DFT results

0.6 µm AlAs film with a doping density of 2 × 10^15 cm^-3 by PBE bands matched to HSE06, with golden-rule ionisation and PBE phonon scattering in an energy-diffusion equation => field at which the hole impact ionization coefficient reaches 10⁴ cm⁻¹ 0.537 MV/cm
potassium tetrasilicate in P-3, face: (0 0 1) by PET-OMat, on slabs that it relaxed and DFT didn't => area-weighted surface energy ⟨γ⟩ from the Wulff construction (MLIP-relaxed slabs, no DFT relaxation) 0.46 J/m², area fraction of the dominant facet family in the Wulff shape (slabs relaxed by MLIP only) 68 %, flatness of the Wulff construction from ML-relaxed slabs without DFT relaxation 3.99, equilibrium crystal shape (ECS) elongation from MLIP-only slab relaxations 1, Wulff particle sphericity Ψ (slabs relaxed by MLFF only) 0.67, {001} facet fraction in the Wulff construction (MLIP-relaxed slabs, no DFT relaxation) 68 %
AlCaSiH(01-11) surface in P3m1 by r2SCAN+rVV10 (remark: may be polar) => γ_surf 1.27 J/m²
Ti4N5 in P-1 by DFT (r2SCAN) => enthalpy of formation -1.72 eV per atom
Ac2BrF5 in P-3m1 by DFT (r2SCAN) => net magnetization 0.00 μB per atom
YScAu2 in Fm-3m by r2SCAN+rVV10 (remark: metallic, and in good metals electrons carry most of the heat) => Debye-averaged speed of sound 1.69 km s⁻¹, max. P-wave velocity VP over all directions 3.73 km s⁻¹, minimum acoustic velocity v_min over all propagation directions 1.40 km s⁻¹, characteristic acoustic impedance of the polycrystalline material 38.0 MRayl, minimum lattice thermal conductivity at room temperature (Cahill model) 0.46 W/m·K
SnO2 doped to 10^18.3 cm⁻³ with indium, grown at 1000 °C in 10^−0.5 bar of hydrogen with the anion chemical potential a fraction 0.9 of the way from the anion-poor to the anion-rich limit, and subsequently annealed at 800 °C by VASP (PBEsol with hybrid band edges) (remark: hydrogen from H2 or its compound with the anion, whichever gives it the lower chemical potential) => acceptor ionisation energy 0.237 eV
BaTa2O11As2 in R32, neutral O-site vacancy, under oxygen-rich conditions by DFT-PBEsol => energy of formation 1.78 eV
Ti6CN6 in R-3 by a learned potential, which relaxed it where DFT didn't => MLIP-optimized volume 9.97 Å³/atom, formation energy ΔEf predicted by a machine-learned interatomic potential (MLIP) for its own relaxed structure -1.500 eV per atom, E_hull (ML potential only, no DFT relaxation) 158 meV atom⁻¹
BaSbO2Cl in Cmcm by DFT (r2SCAN) => net magnetization 0.00 μB per atom
Na2B3N3Se in P321 by r2SCAN+rVV10 => mass per unit volume 2.53 g/cm^3, cohesive energy of the solid 5.52 eV per atom
lithium hexafluorotitanate in P-31m by r2SCAN+rVV10, averaged at 300 K => ⟨mh*⟩ 4.19 m_e
Si: the Si(001) surface with 1 Ge, 1 O, 1 Si and 3 H added, structure cb1b82 by our DFT code (PBEsol) => net change in energy since the start -0.33 eV
Bi2NF3 in P-4m2 by r2SCAN+rVV10 => enthalpy of formation -1.49 eV per atom
SrBeSi in P63/mmc by DFT (r2SCAN) => B0 59 GPa
hexagonal YAlO3 in P63/mmc by r2SCAN+rVV10 => mass per unit volume 4.66 g/cm^3, E_compound − E_competing phases 130 meV atom⁻¹, cohesive energy of the solid 6.91 eV per atom; vs experimental value: YAlO3 (orthorhombic, Pnma): density = 5.35 g/cm³ (single crystal, undoped)
WS2 doped to 10^17.1 cm⁻³ with tantalum, grown at 600 °C in 10^−3.5 bar of hydrogen with the anion chemical potential a fraction 0.3 of the way from the anion-poor to the anion-rich limit, and subsequently annealed at 425 °C by VASP (PBEsol with hybrid band edges) (remark: hydrogen from H2 or its compound with the anion, whichever gives it the lower chemical potential) => common logarithm of the number of holes per cubic centimeter 16.25, supersaturation expressed as a chemical potential difference -1.05 eV
PdAu2TiO6 in C2/m by DD-r2SCANH with spin-orbit coupling => excess of the smallest direct bandgap over the fundamental bandgap at the DD-r2SCANH level 0.24 eV
PtBaP in P213 by r2SCAN+rVV10 => mass per unit volume 8.63 g/cm^3, cohesive energy of the solid 5.22 eV per atom, DOS at EF 0.32 per eV per atom
Ir on BO2-ended BaZrO3 at −2% strain, with Sr and Ti in its skin by our DFT code (PBE) => dead-layer EOT 0.306 Å of SiO₂, ideal work of separation 2.72 J/m²
HfN on 2.2 nm HfO2 and 0.7 nm SiO2, cap plane with 1 Al, oxygen plane with 1 C and 2 N by our DFT code (PBE) => Vth 0.0953 V, decimal logarithm of the gate-oxide leakage current density -4.74 A/cm², effective WF 4.31 eV, ideal work of separation 7.61 J/m²
GaN: GaN with 1 C, 1 O and 1 H added, and 2 Ga and 1 N removed, structure 360b00 by our DFT code (PBEsol) => net change in energy since the start -14.96 eV
Tl3La5(211) surface in I4/mcm by DFT-PBE => γ_surf 0.75 J/m²
ordered Ta0.5Nb0.5C in P4/mmm by DFT (r2SCAN) => mass per unit volume 11.06 g/cm^3, E_compound − E_competing phases 23 meV atom⁻¹, cohesive energy of the solid 8.07 eV per atom, DOS at EF 0.33 per eV per atom